Simulation summary

DFT (LDA) run on Pt15AgB16 in Cm, dilute Ag solute finished: heat of solution of the dopant = 1.09 eV, heat of solution of the dopant at saturation = 1.09 eV, change of volume by one atom of the dopant = 0.5 Å³, binding energy of the dopant with a vacancy = 0.49 eV